Calculated properties

| Formula | Space group | System | Functional | Remark | Result |
|---|---|---|---|---|---|
| H$_{2}$O$_{2}$* dissociation into OOH* + H* on the Ir(111) surface at an acac coverage of 3.1 nm⁻² | - | 1.61 nm² cell, acac: acetylacetonate | harmonic transition-state theory on r2SCAN+rVV10//rev-vdW-DF2 | the same calculation in rev-vdW-DF2 missed its lab check on clean surfaces' barriers; the layer has a lower arrangement that the search missed; the search may have missed a lower arrangement of the layer | log10 of the forward rate coefficient in s⁻¹ at 200 °C 8.6; log10 of the forward rate coefficient in s⁻¹ at 300 °C 9.1; log10 of the forward rate coefficient in s⁻¹ at 400 °C 9.4 |
| AlV$_{2}$C | P6$_{3}$/mmc, no. 194 | MAX phase, uniaxial tension along [0001], all other stress components relaxed | DFT (r2SCAN) | - | deformation energy ΔE at 1% strain in tension 1.1 meV/atom; deformation energy ΔE at 2.5% strain in tension 6.7 meV/atom; deformation energy ΔE at 5% strain in tension 26.1 meV/atom; deformation energy ΔE at 7.5% strain in tension 57.1 meV/atom; deformation energy ΔE at 10% strain in tension 98.1 meV/atom; deformation energy ΔE at 12.5% strain in tension 147.2 meV/atom |
| AlCpI adsorbed on Al-terminated Ni2Al3(10-11) | - | - | rev-vdW-DF2 | - | q$_{ads}$ (Bader) -1.85 e; ΔΦ (after minus before adsorption) at one adsorbate per 1.21 nm² 0.12 eV; ω$_{max}$ of the adsorbate (harmonic) 3079 cm-1 |
| excess Co atom in non-crystalline Y$_{2}$Si$_{2}$O$_{7}$ | - | q = +2 e, averaged over the simulation cells | DFT (r2SCAN) | a learned potential made the glass | Bader charge of Co at the highest-energy point of the migration path 1.34 e; total spin magnetic moment at the top of the migration barrier 3 μB; d$_{min}$(Co–X), X = any atom, migration saddle point 1.94 Å; strain energy of the glass at the transition state of migration 3.60 eV |
| clean Ru(0001) | - | band of the symmetric C-H stretch of CH2 bonded to C and three Ru (one mode per cell) at the reacting site before the step Et* → CH2=CH2* + H* (earlier: Et is adsorbed alone), cell area 1.0 nm² | r2SCAN+rVV10 | such values missed their lab check in r2SCAN+rVV10 | harmonic frequency 2404 cm-1; ω$_{harm}$ (D in place of H) 1744 cm-1 |
| α-quartz GeO$_{2}$ | - | Y$_\text{Ge}$-Al$_\text{Ge}$, charge -1, spin 1/2, about C1 symmetry, nucleus: Ge with 4 O at 1.72 to 1.75 Å, 3.09 Å from the atom with the most spin | PBEsol on HSE06 geometries | the isotropic part lacks core polarization | isotropic ⁷³Ge hyperfine constant 0.65 MHz; uniaxial part (A∥ − A$_{iso}$)/2 of the Ge-73 hyperfine tensor -0.11 MHz |
| N substituting for O near the SiO$_{2}$/Al$_{0.25}$Ga$_{0.75}$N interfaces on both polar faces | - | amorphous SiO$_{2}$ on Al$_{0.25}$Ga$_{0.75}$N(0001) (metal polarity), interface 1, 5.6 Å into the SiO$_{2}$, Si coordination 2 | hybrid DFT (HSE06) | one site in one model; this method missed its lab check; includes rebonding | E$_{T}$,vert(+1→0) − E$_{V}$(Al$_{0.25}$Ga$_{0.75}$N) 2.02 eV; E$_{relax}$ after vertical transition (+1 → 0) 1.60 eV; ΔQ (+1/0) 6.9 amu^½ Å |
| otherwise clean silicon (001)-(2×1) surface whose top atomic layer is germanium | - | reaction GeCl3* → GeCl2* + Cl* (decomposition of an adsorbed fragment; the group's Cl moves to a surface Ge atom that is two bonds from its site, and its Ge atom bonds to a surface Ge atom that is two bonds from its site) at the two atoms of one dimer (Ge-GeCl3 and Ge-Cl), 2.36 nm² surface cell | r2SCAN+rVV10 | a state with two lone dangling bonds may have a lower, spin-polarized form | d_Cl-Ge (new bond, final state) 2.18 Å; d(Ge-Ge) of the new bond, product 2.55 Å |
| α-cristobalite SiO$_{2}$(101) surface with 4.9 single silanol groups/nm² | - | reaction O-SiH2(NHtBu)* + NH2 → O-SiH(NHtBu)* + NH3 (hydrogen abstraction by a radical; following O-H* + SiH2(NHtBu)2 → O-SiH2(NHtBu)* + tBuNH2; the grafted Si is bonded to one O of the surface), 1.63 nm² supercell | transition-state theory on HSE06-D3(BJ)//r2SCAN+rVV10 | not checked against measurements; depends by tenths of an eV on whether the radical is hydrogen-bonded; depends on whether the radical takes a hydrogen bond | log10 of the rate constant (s⁻¹) for reaction from the adsorbed state at 300 °C 10.0; log10 of the rate constant (s⁻¹) for reaction from the adsorbed state at 400 °C 10.5 |
| gallium zinc oxide (amorphous, 1 Ga per 1 Zn) | - | O atom (bonded to 1 Ga and 2 Zn; 3.22 Å from the defect) at an O vacancy (charge +2; the missing O was bonded to 2 Ga and 1 Zn; nearest metals Zn at 1.5 Å, Ga at 2.1 Å, Ga at 2.9 Å, Zn at 3.1 Å and Ga at 3.3 Å) | DFT (r2SCAN) | not checked against measurements; a learned potential made the glass; includes a lasting rearrangement of the glass; without the cell's charged background, about 0.2 eV higher per unit of positive charge; with the core hole its sign may differ | initial-state ΔBE(O 1s) vs. the O mean in the defect-free film -0.03 eV; initial-state O 1s core-level binding energy shift relative to the same atom in the defect-free structure -0.01 eV |
| WBr₅* → WBr₄* + Br* on tetragonal WSi₂(112), Si-terminated, 4.8 CH₃ nm⁻² precoverage | - | surface cell area 1.24 nm² | RPBE//rev-vdW-DF2 | the surface itself rearranges; the layer rearranges into a higher form than its reference, and a lower one may exist; the reactant is unbound in this method, so this means little | barrier height from the adsorbed reactant to the transition state 0.29 eV |
| indium zinc oxide (amorphous, 1 In per 5 Zn) | - | O atom (bonded to 4 Zn; 3.55 Å from the defect) at interstitial H (charge +1; as a hydroxyl; nearest metals Zn at 2.3 Å, Zn at 2.4 Å, Zn at 2.5 Å, Zn at 2.6 Å and Zn at 3.1 Å) | HSE06 on r2SCAN geometries | such values missed their lab check; a learned potential made the glass | ¹⁷O quadrupole coupling C_Q (eQV_zz/h) -1.18 MHz |